crystal  space group  case  method  result
V7Ru  I4/mmm  (100) surface, 4.2 Å film  r2SCAN meta-GGA  DOS within ~0.2 eV of E$_{F}$ 1.663 states/eV per atom
La$_{2}$TiIr$_{4}$P$_{3}$  P$\bar{4}$m2, no. 115  neutral argon in an interstitial position, 30 atoms per supercell  DFT (PBEsol)  DOS within ~0.4 eV of E$_{F}$ 0.535 states/eV per atom